HISS predicts that a (100) film of RuCuAl4 (about 12 Å thick) has a calculated band gap of 0.0 eV. N12-SX predicts that Ag2Al7Ca3 (R-3m, rhombohedral) has a calculated band gap of 0.0 eV. DFT (PBEsol) predicts that Fe substituting for Mn in MnNa2O4Sn (P2/m, monoclinic) (1 out of 4) has a density of states within about 0.4 eV of the Fermi level of 0.214 states/eV per atom, a spin polarisation near the Fermi level of 13.94 %, a net spin moment of the cell of 19.02 μB and a largest spin moment on one atom of 4.253 μB. hybrid DFT (HSE06) predicts that neutral Al on the Pt site in Al2Co2Mo3Pt (Pm, monoclinic) (pure-element reservoirs, 32-atom supercell) (remark: doubtful: it includes the strain energy of another functional's geometry) has a defect formation energy of -4.8 eV. r2SCAN+SOC gives AgAuPdY(100) surface (I-4m2, tetragonal) (film 4.2 angstroms in thickness) a work function of 4.0 eV. hybrid DFT (HSE06) predicts that a neutral vacancy on the Cr sublattice in CCrTi (R3m, rhombohedral) (36 atoms per supercell) has a density of states within about 0.4 eV of the Fermi level of 0.499 states/eV per atom. OFR2 predicts that a neutral U vacancy in α-UO3 (P-3m1) (36-atom cell) has a net spin moment of the cell of 6 μB and a largest spin moment on one atom of 0.571 μB. HSEsol predicts that PS4Sc4(110) surface (I4/m, tetragonal) (film 5.8 angstroms in thickness) (remark: doubtful: it includes the strain energy of another functional's geometry) has a surface energy of 1.2 J/m2.